DFT results

Compound, Symmetry, Case, Theory, Result
Si4U2W3, #14, -, r2SCAN meta-GGA, cell volume per atom 16.8 Å^3/atom
BaMgAsF, P4/nmm, start: HSE06, GW (G0W0 from HSE06), calculated E_g 3.02 eV
Au2Ni3Zr, #160, -, r2SCAN meta-GGA, crystallographic density D_x 12.77 g/cm3; cohesive energy per atom 4.77 eV per atom; N(E_F) 0.43 per eV per atom
FLiMo2S4, #156, -, HSE06 hybrid DFT, calculated E_g 1.67 eV
GeLiNi, #62, -, r2SCAN meta-GGA, total magnetic moment per atom 0.00 μB per atom
Ir5Sc4Ti4V3, #215, -, DFT (PBE), largest atomic magnetic moment 1.98 μB; net magnetization 0.00 T; magnitude of the spin polarisation of the Fermi-level density of states 0.0 %; E(lowest non-FM order) − E(FM) -32 meV per magnetic atom
Ba5(BO3)3Cl, C2221, -, r2SCAN meta-GGA, cell volume per atom 17.2 Å^3/atom
Sb2O3, Fd-3m, -, DFT (PBE), total magnetic moment per atom 0.00 μB per atom